Simulation summary

Ga2AlP2As (P3m1, No. 156)
functional: MACE-MPA-0 (machine-learned potential)
compression modulus: 82 GPa